Computed values

Pb₂Sn₂SeTe₃(010) surface [C2/m, monoclinic] (11.1 Å thick film) was studied in DFT-PBEsol, where its ionisation energy equals 4.24 eV. Within r²SCAN+SOC, Zr₂N(001) surface [I4₁/amd, tetragonal] (11.9 Å thick film) is found to have a calculated band gap E_g of 0.00 eV. A neutral Ca-on-Sn antisite in CaLaInSn [F-43m] (32-atom cell) was studied in r²SCAN+SOC, where its DOS within ~0.4 eV of E_F equals 0.615 states/eV per atom. Within hybrid DFT (HSE06), Sn2Ge6Se6TeS [Imm2] is found to have an E_f of -0.18 eV per atom. A Cd dopant on a Cu site (Cd_{Cu}) in ZrCo₄Cu [F4̄3m, cubic] (1 out of 4) was studied in DFT-PBEsol, where its DOS within ~0.4 eV of E_F equals 1.224 states/eV per atom, its spin polarization near E_F equals -53.16 %, its total spin magnetic moment of the cell equals 15.44 μ_B and its largest local magnetic moment (spin contribution) equals 1.116 μ_B. A Li dopant on a Mn site (Li_{Mn}) (3-fold site) in Mn₂₃C₆ [Fm3̄m, cubic] (1 out of 23) was studied in DFT-PBEsol (remark: doubtful), where its a equals 10.23 Å, its doped-site bond distance d_avg, averaged over the 3 nearest neighbours equals 2.082 Å and its change in cell volume per atom equals -0.409 %. Within DFT (LDA), RhGaSe3 [P21/m] is found to have a CBM effective mass of 0.53 m_e. A neutral C self-interstitial (Cᵢ) in HfTa₅C₆ [C2/m, monoclinic] (supercell size: 36 atoms, reference: pure elements) was studied in hybrid DFT (HSE06) (remark: doubtful: it includes the strain energy of another functional's geometry), where its E_form equals 5.36 eV. ordered Mg₀.₅Cd₀.₅S(100) surface [Pna2₁, orthorhombic] (3.5 Å thick film) was studied in MS-PBEl, where its calculated band gap E_g equals 3.30 eV. Within hybrid DFT (HSE06), the (101) surface of RuPt5Pd4 [P4/mmm] (10.8 Å film) is found to have a calculated band gap E_g of 0.00 eV. Within hybrid DFT (HSE06), a W dopant on a Sn site (W_{Sn}) in RuSn₂ [I4/mcm, tetragonal] (6.25% W doping) is found to have a DOS within ~0.4 eV of E_F of 0.407 states/eV per atom. A P dopant on a Se site (P_{Se}) (next to 3 Cr and 1 In) in InCr₄CoSe₈ [I4̄m2, tetragonal] (1 out of 16) was studied in PBEsol+DMFT, where its largest lasting magnetic moment of any d shell in the paramagnetic regime equals 3.177 μ_B and its largest instantaneous d-shell magnetic moment equals 3.404 μ_B.